formula & theory & elastic Debye temperature θ$_D$ [K] & experiment \\
\hline
body-centered tetragonal indium metal & DFT (PBEsol) & 87.65 & Debye temperature 109 K (0 K, calorimetric) \\